tetragonal Cs2HgO2(001)/cubic Si(100) heterojunction / r2SCAN+rVV10 with HSE06 band edges / valence-band edge of Cs2HgO2 above that of Si: -0.180 eV / conduction-band edge of Cs2HgO2 above that of Si: 2.11 eV
scheelite-type SrZnF4(001)/rosiaite-type PbSb2O6(10-12) heterojunction / r2SCAN+rVV10 with HSE06 band edges / valence-band edge of SrZnF4 above that of PbSb2O6: -3.54 eV / conduction-band edge of SrZnF4 above that of PbSb2O6: 0.898 eV
rhombohedral ScBO3(10-11)/rhombohedral Al2O3(01-12) heterojunction / r2SCAN+rVV10 with HSE06 band edges / valence-band edge of ScBO3 above that of Al2O3: 0.279 eV / conduction-band edge of ScBO3 above that of Al2O3: -1.60 eV
wurtzite-stannite Cu2ZnSiS4(010)/trigonal Ge2Sb2Te5(0001) heterojunction / r2SCAN+rVV10 with HSE06 band edges / valence-band edge of Cu2ZnSiS4 above that of Ge2Sb2Te5: -1.07 eV / conduction-band edge of Cu2ZnSiS4 above that of Ge2Sb2Te5: 1.29 eV
tetragonal AlInAs2(100) [zincblende (110)]/orthorhombic Ba2ZnAs2(010) heterojunction, lattice match 3 / r2SCAN+rVV10 with HSE06 band edges / valence-band edge of AlInAs2 above that of Ba2ZnAs2: -0.0652 eV / conduction-band edge of AlInAs2 above that of Ba2ZnAs2: 0.216 eV
trirutile-type Bi2MgO6(110)/cubic GaP(110) heterojunction / r2SCAN+rVV10 with HSE06 band edges / valence-band edge of Bi2MgO6 above that of GaP: -1.59 eV / conduction-band edge of Bi2MgO6 above that of GaP: -2.73 eV
tetragonal TeO2(101)/rhombohedral Ga2O3(10-11) heterojunction, lattice match 2 / r2SCAN+rVV10 with HSE06 band edges / valence-band edge of TeO2 above that of Ga2O3: 1.42 eV / conduction-band edge of TeO2 above that of Ga2O3: 0.909 eV
Pnma NdGaO3(100) on I-42d CuGaS2(110) / r2SCAN+rVV10 with HSE06 band edges (remark: 4f levels left out) / valence-band edge of NdGaO3 above that of CuGaS2: -2.80 eV / conduction-band edge of NdGaO3 above that of CuGaS2: 0.687 eV
P63/m Si3N4(0001) on Fm-3m Ar(111) / r2SCAN+rVV10 with HSE06 band edges / valence-band edge of Si3N4 above that of Ar: 4.41 eV / conduction-band edge of Si3N4 above that of Ar: -0.209 eV
chalcopyrite AgInTe2(001)/tetragonal BaTiO3(100) heterojunction / r2SCAN+rVV10 with HSE06 band edges / valence-band edge of AgInTe2 above that of BaTiO3: 0.778 eV / conduction-band edge of AgInTe2 above that of BaTiO3: -1.71 eV
orthorhombic CaTiO3(010)/TiO2(112) (I4_1/amd) heterojunction / r2SCAN+rVV10 with HSE06 band edges / valence-band edge of CaTiO3 above that of TiO2: 0.125 eV / conduction-band edge of CaTiO3 above that of TiO2: 0.460 eV
cubic CaO(100)/cubic GaSb(110) heterojunction / r2SCAN+rVV10 with HSE06 band edges / valence-band edge of CaO above that of GaSb: -2.96 eV / conduction-band edge of CaO above that of GaSb: 1.74 eV
rhombohedral Bi2GeTe4(0001)/cubic C(111) heterojunction / r2SCAN+rVV10 with HSE06 band edges / valence-band edge of Bi2GeTe4 above that of C: 1.10 eV / conduction-band edge of Bi2GeTe4 above that of C: -3.86 eV
orthorhombic Pb3O4(100)/cubic AlSb(110) heterojunction / r2SCAN+rVV10 with HSE06 band edges / valence-band edge of Pb3O4 above that of AlSb: -0.997 eV / conduction-band edge of Pb3O4 above that of AlSb: -0.809 eV
monoclinic ZrO2(11-1)/orthorhombic Ag3PS4(100) heterojunction, lattice match 2 / r2SCAN+rVV10 with HSE06 band edges / valence-band edge of ZrO2 above that of Ag3PS4: -1.44 eV / conduction-band edge of ZrO2 above that of Ag3PS4: 1.46 eV
cubic FeS2(100)/hexagonal ZnO(11-20) heterojunction / r2SCAN+rVV10 with HSE06 band edges / valence-band edge of FeS2 above that of ZnO: 0.852 eV / conduction-band edge of FeS2 above that of ZnO: 0.570 eV